DFT results

1. platinum(IV) sulfide (PtS₂) [P3̄m1, #164], two-dimensional crystal, 1 ML: LDA electron affinity 4.84 eV
2. (110)-oriented B1 rubidium bromide surface, 14.5 Å thin film: HSE06 calculated band gap E_g 4.90 eV [experimental value: bulk RbBr (Fm-3m): band gap = 7.7 eV (single crystal)]
3. NbSiAs, (100) film, about 10 Å thick, with Sn for the outermost As: PBEsol electronic density of states near the Fermi level (within about 0.2 eV) 0.503 states/eV per atom
4. molybdenum (Mo), (111)-oriented slab, about 13 Å thick, with niobium in place of the outermost molybdenum: PW91 electronic density of states near the Fermi level (within about 0.2 eV) 0.952 states/eV per atom
5. ZnPtY₂ [P4/mmm, #123], V_Zn× center, supercell size: 32 atoms, reference: pure elements: PBE ΔE_f 1.22 eV
6. BN, Si substituting for B in a sheet, 1 in 16: LDA total spin moment per cell 1 μ_B, maximum spin magnetic moment on a single atom 0.757 μ_B
7. (110)-oriented ScLuP₂ surface [P4/mmm, #123], 8.2 Å thin film: PBE surface formation energy 0.76 J m-2
8. Al₃ScY₂N₆ [C2/m, #12]: PET-MAD-S 1.6 (machine-learned potential) ΔH_f -1.59 eV per atom